PBEsol on HSE06 geometries run on wurtzite GaN (P63mc), S on N's site next to a vacancy of N, charge +1, spin 1/2, about C1 symmetry, nucleus: Ga with 2 N at 1.95 Å, 1 S at 2.34 Å and 1 Ga at 2.62 Å, 3.16 Å from the atom with the most spin finished: CQ(⁶⁹Ga) = 35.0 MHz, Voronoi spin population of the atom = 0.139 electrons